* Li2SO [P63mc]: PBE highest zone-centre vibration of the computed cell 644.6 cm⁻¹